r²SCAN gives tetragonal Bi₃Hg₄K [P4/mmm] (-1.5% equibiaxial strain in (001)) a mean atomic volume of 32.4 Å³/atom.
r²SCAN predicts that Li2WF6 [P-31c] has a mean atomic volume of 10.9 Å³/atom.
r²SCAN gives RbLiMoO4 [P63] a mean atomic volume of 17.9 Å³/atom.
PET-MAD-S 1.6 (machine-learned potential) predicts that Ca3N2 [R-3c] has a mean atomic volume of 18.1 Å³/atom.